Simulation summary

## BaY2Te4 (space group Pnma)
HSE results
theoretical smallest direct gap: 1.41 eV
theoretical band gap including spin-orbit coupling: 1.17 eV

## Y3LaN4 (space group Pmn21, orthorhombic)
HSE results
theoretical smallest direct gap: 2.00 eV
theoretical band gap including spin-orbit coupling: 1.93 eV

## gallium germanium telluride (GaGeTe) (space group R-3m, rhombohedral)
HSE results
theoretical smallest direct gap: 0.91 eV
theoretical band gap including spin-orbit coupling: 0.82 eV

## MgAgNaSiO4 (space group Pc, monoclinic)
r²SCAN results
theoretical smallest direct gap: 2.71 eV

## Sc2Mn6O9 (space group P-31m, trigonal)
HSE results
theoretical smallest direct gap: 3.77 eV

## Al4Ga2AuCu5O12 (space group P2/m, monoclinic)
HSEsol results
theoretical smallest direct gap: 3.00 eV
ρ: 6.46 g/cm³
E_hull (compound itself excluded from the hull): 38 meV atom⁻¹

## LiAgGa2O4 (space group Pc)
HSE results
theoretical smallest direct gap: 2.85 eV
theoretical band gap including spin-orbit coupling: 2.57 eV

## h-magnesia
r²SCAN results
theoretical smallest direct gap: 4.09 eV
measured: MgO (magnesia, Fm-3m): band gap 7.8 eV

## Ho2SrTe4 (space group R-3m, rhombohedral)
HSE results
remark: 4f levels left out
theoretical smallest direct gap: 2.43 eV
theoretical band gap including spin-orbit coupling: 1.47 eV

## CrBa2S4 (space group P21/m, monoclinic)
HSE results
theoretical smallest direct gap: 1.97 eV
theoretical band gap including spin-orbit coupling: 1.85 eV

## Ag2SnTe2S (space group Cmc21)
HSE results
theoretical smallest direct gap: 0.66 eV

## SnTlNaO4 (space group Pnma, orthorhombic)
HSE results
theoretical smallest direct gap: 1.80 eV

## Sn3HfMg2I14 (space group P1, triclinic)
HSE results
theoretical smallest direct gap: 2.46 eV
ρ: 4.33 g/cm³

## ZnLi2F4 (space group P4122, tetragonal)
HSE results
theoretical smallest direct gap: 7.74 eV

## Al6GaSb7 (space group I-4m2, tetragonal)
HSE results
theoretical smallest direct gap: 1.59 eV
theoretical band gap including spin-orbit coupling: 1.36 eV

## AlTiGeO4(AsO4) (space group P31)
HSE results
theoretical smallest direct gap: 5.74 eV
theoretical band gap including spin-orbit coupling: 5.71 eV
ρ: 3.21 g/cm³
E_hull (compound itself excluded from the hull): 55 meV atom⁻¹

## cadmium orthosilicate (Cd2SiO4) (space group Fd-3m, cubic)
HSE results
theoretical smallest direct gap: 2.88 eV
theoretical band gap including spin-orbit coupling: 2.88 eV

## Ni3Mg4O8 (space group Cmmm, orthorhombic)
HSE results
theoretical smallest direct gap: 2.45 eV
ρ: 4.66 g/cm³
E_hull (compound itself excluded from the hull): 25 meV atom⁻¹

## W4HgS8 (space group Amm2, orthorhombic)
HSE results
theoretical smallest direct gap: 1.63 eV
theoretical band gap including spin-orbit coupling: 0.99 eV

## Al12MgBa7KSbO24 (space group R3m, rhombohedral)
r²SCAN results
theoretical smallest direct gap: 1.47 eV

## pyrochlore lutetium stannate
HSE results
theoretical smallest direct gap: 4.39 eV

## Ni4Co2O7 (space group P-3m1, trigonal)
r2SCAN+U results
theoretical smallest direct gap: 2.01 eV

## Ac3TlO6 (space group R-3, rhombohedral)
HSE results
theoretical smallest direct gap: 3.18 eV
theoretical band gap including spin-orbit coupling: 3.00 eV

## OsRu2MgSi4 (space group P-1, triclinic)
HSE results
theoretical smallest direct gap: 0.71 eV
theoretical band gap including spin-orbit coupling: 0.70 eV